substitutional zinc (Zn_Si) near the interface in an amorphous SiO2-on-InGaZnO4 stack, both layers amorphous (at a depth of 5.7 Å in amorphous SiO2 from interface 2, 4-fold coordinated by O) was studied in HISS (remark: one site in one model; includes a wider rearrangement of the stack; involves a charge at which the stack's own anions bond to each other; the same calculation in HSE06 missed its lab check), where its transition level above valence band of amorphous InGaZnO4 (0/-2) equals 2.56 eV. Within HISS, a Ga vacancy near the interface of amorphous Al2O3 on amorphous InGaZnO4 (2.2 Å into the amorphous InGaZnO4 from interface 1) (remark: one site in one model; a metastable level in HSE06; the glass itself may hold the carrier; an unsure charge correction; the same calculation in HSE06 missed its lab check) is found to have a transition level above valence band of amorphous InGaZnO4 (-1/-2) of 2.85 eV. Mg on Ga's site with added H near the interface of amorphous HfO2 on amorphous InGaZnO4 (3.1 Å into the amorphous InGaZnO4 from interface 1) was studied in TASK (remark: one site in one model; the glass itself may hold the carrier; involves a charge at which the stack's own anions bond to each other; its depth differs with its charge; the same calculation in HSE06 missed its lab check), where its transition level above valence band of amorphous InGaZnO4 (+2/0) equals 0.35 eV.